DFT results

r2SCAN with semicore states predicts that an O atom (bonded to 2 In and 1 Ga at 1.81 to 2.09 Å) in a-InGaZnO₄ (cooling rate 270 K/ps) (pristine structure from quench run 4) (remark: such values missed their lab check; a learned potential made the glass) has a C_Q (e²qQ/h) of ¹⁷O of 4.43 MHz.